Formula  Space group  System  Functional  Remark  Smallest-magnitude principal value of the ⁷³Ge hyperfine tensor [MHz]  ⁷³Ge hyperfine principal value A$_2$ (ordered by magnitude) [MHz]  Largest-magnitude principal value of the ⁷³Ge hyperfine tensor [MHz]
diamond-cubic Ge  Fd-3m  Ga on Ge's site next to a vacancy of Ge, at the measured lattice, charge -2, spin 1/2, about Cs symmetry, nucleus: Ge with 4 Ge at 2.45 Å, 4.29 Å from the atom with the most spin, mean of 2 alike  DFT-HSE06  probably depends on the cell's size; sensitive to the k-mesh; the isotropic part lacks core polarization  -2.87  -2.94  -6.31